Formula; Symmetry; System; Theory; Remark; Result
GaZn2Au; P4/mmm, #123; (110) slab, 7.4 Å thick film; LDA; doubtful; work function 4.71 eV
9R Li; -; (0001) slab, 14.9 Å thick film; r2SCAN; -; surface energy γ 0.55 J/m^2